formula; symmetry; functional; electrical resistivity of a square nanowire 8 nm wide at 300 K (with SOC) [μΩ-cm]
Nb3Se2; I4/mmm; DFT (PBEsol); 29.2
rock-salt HfC; Fm-3m; DFT (PBEsol); 45.1
Pb3CuZr5; P63/mcm; DFT (PBEsol); 42.9
HgSb2; P-3m1; DFT (PBEsol); 43.4